Calculated properties

trigonal Hf6NO (P-31c), P-on-N substitution (PN), 1 in 4 by r2SCAN+SOC (remark: doubtful: it includes the strain energy of another functional's geometry) → substitution energy 2.51 eV
Ba2CoTaO6 (Fm-3m), W substituting for Ta, 1 in 4 by PBEsol → substitution energy 2.56 eV
orthorhombic SnCa2Se4 (Pbam), Br-on-Se substitution (BrSe) (next to 4 Ca and 1 Sn), 1 in 16 by r2SCAN+SOC (remark: doubtful: it includes the strain energy of another functional's geometry) → substitution energy -0.62 eV
chalcopyrite GaAgS2, vanadium-on-Ag substitution, 1 in 8 by MACE-MPA-0 (machine-learned potential) → substitution energy 0.30 eV
tetragonal SnAg2BeS4 (I-4), vanadium-on-Sn substitution, 1 in 4 by PBEsol → substitution energy -0.69 eV
trigonal WSi4C5 (P3m1), Ge-on-Si substitution (GeSi) (site 2 of 4), 1 in 16 by SevenNet-l3i5 (machine-learned potential) → substitution energy 1.47 eV
orthorhombic FeUSi (Pnma), Co-on-Fe substitution (CoFe), 1 in 8 by PBEsol → substitution energy -0.12 eV
monoclinic Sn2Hg2RbCs3 (Pm), Sr-on-Rb substitution (SrRb), 1 in 4 by r2SCAN → substitution energy 0.12 eV
orthorhombic AlNi3Co3Nb (Amm2), Ge-on-Al substitution (GeAl), 1 in 4 by HSE06 (remark: doubtful: the cell isn't fully relaxed) → substitution energy 0.80 eV
tetragonal AlPd6Mo (P4/mmm), Pb-on-Mo substitution (PbMo), 1 in 4 by rMS-RPBEl (remark: doubtful: it includes the strain energy of another functional's geometry) → substitution energy -0.76 eV
beta-Sr2SiO4 (P21/c), Ag substituting for Sr (8-fold site), 1 in 8 by PBEsol → substitution energy 7.53 eV
monoclinic Zn4Au8Ba (C2/m), Ag-on-Au substitution (AgAu) (14-fold site), 1 in 16 by PBEsol → substitution energy 0.12 eV
monoclinic Ni3PdPt2 (C2), Ga-on-Ni substitution (GaNi) (site 3 of 3), 1 in 18 by PBEsol → substitution energy -1.17 eV
tetragonal Ga2AuAgSe4 (I-4), Mg-on-Ag substitution (MgAg), 1 in 5 by PET-OMat-S (machine-learned potential) → substitution energy -1.58 eV
monoclinic Zr3Fe2Si4 (C2/m), Hf-on-Zr substitution (HfZr) (13-fold site), 1 in 9 by MACE-MPA-0 (machine-learned potential) → substitution energy 0.06 eV
monoclinic HfCl2Br2 (P2/c), La-on-Hf substitution (LaHf), 1 in 6 by rVV10 → substitution energy 0.12 eV